Computed values

surface-hydroxylated (0001) α-Al2O3 (areal density of bridging OH = 15.3 nm⁻²), O atom (in F4HMoO; bonded to H and Mo; accepting 2 H bonds from O) of the adsorbed product of the step O-MoF5* + H2O → O-MoF4(OH)* + HF (earlier: MoF6 binds at O-H and loses F as HF), adsorption density 0.73 nm⁻²; r2SCAN ΔSCF on r2SCAN+rVV10 geometries (remark: its lab check passed, but had no case like this; the product may have lower forms; less sure, as electrons probably drifted into a level that the hole pulls down); O 1s core ionization energy (relative to the vacuum level of the surface with no adsorbate, calibrated using one experimental peak): 536.90 eV; O 1s relative binding energy (substrate line set to zero): 2.66 eV; O 1s XPS shift due to final-state effects, measured from the substrate's own peak: 0.05 eV
(101) surface of α-cristobalite SiO2 with a single-silanol density of 4.9 nm⁻², surface O atom (bonded to Si, and to Hf of the adsorbate; 0.3 Å below the adsorbate-free surface's top heavy atom) beside the adsorbed product of the step O-Hf(C5H5)(NMe2)2* + NH3 → O-Hf(NH2)(NMe2)2* + CpH (earlier: HfCp(NMe2)3 binds at O-H and loses NMe2 as HNMe2), adsorption density 0.61 nm⁻²; r2SCAN ΔSCF on r2SCAN+rVV10 geometries (remark: its lab check passed, but had no case like this; the product may have lower forms); O 1s core ionization energy (relative to the vacuum level of the surface with no adsorbate, calibrated using one experimental peak): 536.44 eV; O 1s relative binding energy (substrate line set to zero): -1.53 eV; O 1s BE shift from the substrate line (initial-state part only): -0.92 eV; O 1s XPS shift due to final-state effects, measured from the substrate's own peak: -0.61 eV
Mo(110) surface with a 1/2 ML (2×1) oxygen overlayer in threefold sites, surface O atom (bonded to 3 Mo, and to Hf of the adsorbate; 0.2 Å above the adsorbate-free surface's top heavy atom; one of 2 alike) beside reacted HfCl4 (split into Cl3Hf (on Mo and O) and Cl (on Mo)), adsorption density 0.89 nm⁻²; RPBE ΔSCF on r2SCAN+rVV10 geometries (remark: its lab check passed, but had no case like this; other products may be lower); O 1s binding energy (referenced to the Fermi level, calibrated to one measured line): 530.94 eV
Ru(0001), with a quarter layer of O in hcp hollows (2×2), O atom (in ClMoO2; bonded to Mo, and to Ru of the surface) of the adsorbed product of the step MoO2Cl2 → MoO2Cl* + Cl*, coverage 0.99 per nm²; PBEsol ΔSCF on r2SCAN+rVV10 geometries (remark: its lab check passed, but had no case like this; the product may have lower forms); O 1s binding energy (referenced to the Fermi level, calibrated to one measured line): 530.34 eV